First-principles data

Q: What does PBEsol give for TiNbCo6 (P-6m2) (+1.5% shear strain between [0001] and [1-100])?
A: The mean NN distance is 2.436 Å, the d_min(Ti–first shell) is 2.519 Å and the longest Ti bond length in the first coordination shell is 2.559 Å.